Calculated properties

We ran r²SCAN+rVV10 on As3 Cs6 Ga1 in P2₁/m and found that its average Bader volume of Cs is 36.8 Å³, its average Bader volume of Ga is 21.3 Å³ and its average Bader volume of As is 43.8 Å³.
When As2 Si1 V4 in I4/mcm is calculated with r²SCAN, the average Bader volume of V is 10.8 Å³, the average Bader volume of Si is 15.0 Å³ and the average Bader volume of As is 22.4 Å³.
We ran r²SCAN on Y2Mg3Cu4 in C2/m and found that its L* is 83, its colour parameter a* is 1, its b* is 7 and its CIE 1976 a,b chroma is 7.
We ran r²SCAN+rVV10 shifted to the HSE06 gap on Am1 Cl4 in P1̄ and found that its calculated absorption edge offset above E_g is 0.08 eV, its optical absorption edge at 10 μm⁻¹ (direct transitions only) is 2.93 eV, its direct-transition absorption coefficient α(589 nm) is 0.00 per μm and its theoretical maximum power conversion efficiency of a 0.5 μm thick solar cell from direct absorption is 7.2 %.